Formula  Theory  d(Ti–O) at the transition state for the bond being cleaved [Å]  Magnitude of the imaginary frequency at the transition state in the rigid-slab approximation [cm-1]  net Bader charge on the adsorbate in the activated complex [e]  Zero-point energy contribution to the forward activation barrier [eV]
reaction Ti(CH3CH(CH3)O)2N* → Ti(CH3CH(CH3)O)N* + CH3CH(CH3)O* on N/Ti-terminated TiN(100)  rev-vdW-DF2  3.51  24  -0.94  -0.03